[DFT (PBEsol)] RuGa2 (Fddd), -1% biaxial strain in the (100) plane (remark: without LO-TO splitting): highest optical phonon frequency at Γ = 303 cm-1
[r2SCAN meta-GGA] TaNb5S6 (P-31m), biaxial ε∥ = +2%, (0001) plane: a-axis length = 5.810 angstrom, unit cell dimension c = 6.542 angstrom, ρ = 7.276 g/cm3, average nearest-neighbor distance = 2.529 angstrom, shortest Nb–neighbor distance in the first coordination shell = 2.532 angstrom, maximum first-shell bond length around niobium = 2.543 angstrom
[DFT (PBEsol)] SrPtSeO6 (P312), cell parameters taken from SrPtWO6: εs = 11.3
[AFQMC] zinc-blende PbTe (F-43m): bulk modulus B0 = 25 GPa; vs expt.: PbTe (NaCl-type, Fm-3m): bulk modulus 39.76 GPa (298 K, adiabatic)
[DFT (PBEsol)] Ga3PAs2 (Pmm2) (remark: without LO-TO splitting): highest optical phonon frequency at Γ = 359 cm-1
[PET-OMAD-S+D3(BJ) (machine-learned potential)] As2SnSe5 (P1): mean atomic volume = 26.2 Å³ per atom
[r2SCAN+rVV10] LaYCo (Immm), +1.6% uniaxial strain along [100], other dimensions held: density of states within about 0.2 eV of the Fermi energy = 0.859 states/eV per atom, ΔE vs. the undeformed cell = 1.952 meV per atom, uniaxial normal stress (compression negative) = 1.435 GPa
[AM05] MgPd2Ga (Cmcm): density of states within about 0.2 eV of the Fermi energy = 0.385 states/eV per atom
[r2SCAN meta-GGA] HfPdAgAl (F-43m): minimum optical phonon frequency ω_min at the Γ point (imaginary modes negative) = 99.59 cm-1
[HSE06 hybrid DFT] TiO2 (Pmmn) (remark: doubtful: it includes the strain energy of another functional's geometry): formation enthalpy = -3.19 eV per atom; vs expt.: TiO2 (phase not stated): formation enthalpy -944.7 kJ/mol (298 K)
[HSE06 hybrid DFT] HfS2 (P21/c) (remark: doubtful: it includes the strain energy of another functional's geometry): formation enthalpy = -1.64 eV per atom
[SevenNet-0 (machine-learned potential)] CuGeF6 (P-1), under biaxial strain of -1.5% in the (001) plane, other dimensions fixed: ΔE vs. the undeformed cell = 0.953 meV per atom, direction-averaged in-plane stress σip (positive for tension) = -0.847 GPa